At the r2SCAN level, Cu2Ni3Sn2 (C2/m) (+1.5% biaxial strain in the (001) plane, other dimensions held) shows a mean density of states in a window of roughly ±0.2 eV centred on EF of 0.573 states/eV per atom, a strain-induced change in total energy of 4.949 meV per atom and a mean in-plane stress σ∥ (positive = tensile) of 3.344 GPa.

At the r2SCAN+rVV10 level, NbRu5CoAl5 (I-4m2) (at 12 GPa) shows a calculated electronic band gap of 0.00 eV.

At the PET-OMat-S (machine-learned potential) level, CsHg2AlTe4 (I222) shows a B0 of 9 GPa.

According to PBEsol, antiperovskite Sc3InN (Pm-3m) (at 4.5 GPa) has a mean density of states in a window of roughly ±0.2 eV centred on EF of 0.438 states/eV per atom.

At the HSE06 level, TiZn2Al5 (C2/m) (+2% biaxial strain in the (010) plane) shows a mean density of states in a window of roughly ±0.2 eV centred on EF of 0.253 states/eV per atom, a strain-induced change in total energy of 6.836 meV per atom and a mean in-plane stress σ∥ (positive = tensile) of 3.297 GPa.

At the AM05 level, Zr4RuSi4 (C2/m) (+1.2% shear strain between [010] and [001]) shows a mean density of states in a window of roughly ±0.2 eV centred on EF of 0.478 states/eV per atom.

At the PET-OMat-S (machine-learned potential) level, CoNiCuAl2 (P3m1) shows a minimum optical phonon frequency ω_min at the Γ point (imaginary modes negative) of 135.9 cm-1.

At the MACE-MPA-0 (machine-learned potential) level, PtCoO2 delafossite (+2.25% shear strain between [1-100] and [0001]) shows a strain-induced change in total energy of 0.894 meV per atom and a shear stress of 1.178 GPa.

According to HSE06, Pd5SnAs2 (Immm) has a mean density of states in a window of roughly ±0.2 eV centred on EF of 0.352 states/eV per atom.

According to r2SCAN, LiGaSTe (Cc) has an E_f of -0.95 eV per atom.

According to PET-OMat-S (machine-learned potential), Cd2CrAl3O8 (R-3m) has a minimum optical phonon frequency ω_min at the Γ point (imaginary modes negative) of 131.8 cm-1.

According to SevenNet-0 (machine-learned potential), Fe4PtNi3 (C2/m) has a V/N of 11.8 A^3/atom.